Calculated properties

Y7InN7 [P4/mmm, #123]; GGA-PBEsol; magnetization M 0.00 μB per atom
Sc2GeSe [Cmcm]; r²SCAN; ρ 5.08 g/cc; energy relative to the most stable decomposition products 45 meV/atom; cohesive energy per atom 5.00 eV/atom; electronic density of states at the Fermi level N(EF) 0.40 per eV per atom
RaLa2O4 [Pnma], (001) surface; r²SCAN; surface energy σ 0.65 J m-2
NaLa2SbO6 [P21/c, #14]; r²SCAN; mean atomic volume 13.9 Å³ per atom
IrAsSe [R-3]; r2SCAN+rVV10; theoretical minimum direct band gap 1.11 eV
CoRu2Zn [P-6m2, #187]; r²SCAN (remark: the magnetic order is undecided); max. atomic moment 1.76 μ_B; saturation magnetisation μ_0M_s 0.36 T; absolute spin polarisation at the Fermi level 27 %; E(lowest non-FM order) − E(FM) 2 meV per magnetic atom
InSnNb2S4 [P3m1, #156]; r2SCAN+rVV10; mean atomic volume 20.8 Å³ per atom
Na3Mo3Sb2As [P21/m, #11]; a learned potential, on a structure that the potential relaxed and DFT didn't; volume of the MLFF-optimized structure without DFT optimization 25.46 Å³ per atom; formation energy from a machine-learning potential on its own relaxed structure without DFT relaxation -0.203 eV/atom; energy relative to competing phases from a machine-learning potential, on a geometry optimized with the potential but not with DFT 129 meV/atom
La2Bi9SnO2Se7 [Cm]; r²SCAN; ρ 7.54 g/cc; energy relative to the most stable decomposition products 141 meV/atom; cohesive energy per atom 3.50 eV/atom; electronic density of states at the Fermi level N(EF) 0.16 per eV per atom
Tl2Nb4O11 [C2, #5]; HSE; theoretical bandgap 2.99 eV
alpha-quartz silicon(IV) oxide; r2SCAN+U; theoretical bandgap 6.60 eV; vs expt.: band gap 9.0 eV (quartz, approximate)
YNi2Si2 [I4/mmm], (104) surface, no spin; r²SCAN; surface energy σ 1.72 J m-2
Sc2Ni12Ge7 [P-6, #174]; r²SCAN; magnetization M 0.00 μB per atom
LiCuO2 [Pnma, #62]; r²SCAN; ρ 4.64 g/cc; energy relative to the most stable decomposition products 37 meV/atom; cohesive energy per atom 4.03 eV/atom
Ti4As3 [I-43d, #220]; r²SCAN; formation energy from the elements -0.99 eV/atom
Cd4Ta2O9 [P-3c1], F on O's site; a hydrogen-like model (on r2SCAN's band mass) (remark: a hydrogen-like estimate); HSE06 fluorine donor ionization energy 0.02 eV; HSE06 energy separation between the deepest defect level and the nearest band edge 0.02 eV
Sc4HC2SbO [P63mc, #186]; r²SCAN; bulk modulus K 106 GPa
BaPbSe2 [C2/c, #15]; r²SCAN; shear modulus 17 GPa; elastic modulus (E) 44 GPa
Sc10C3O8 [P-1, #2]; r²SCAN; bulk modulus K 162 GPa
Nb4CuC3Bi [P3m1, #156]; r²SCAN; shear modulus 52 GPa; elastic modulus (E) 141 GPa
Ti3O4 [I4/mmm, #139]; r²SCAN; magnetization M 0.00 μB per atom
Cs16Rb8La8H4OF42 [P1, #1]; r²SCAN; shear modulus 8 GPa; elastic modulus (E) 23 GPa
PbGe12Si11O48 [P1]; r²SCAN; magnetization M 0.00 μB per atom
Pt2NiGa [Pmmn, #59]; r²SCAN; max. atomic moment 0.81 μ_B; saturation magnetisation μ_0M_s 0.00 T; absolute spin polarisation at the Fermi level 0.00 %; E(lowest non-FM order) − E(FM) -4 meV per magnetic atom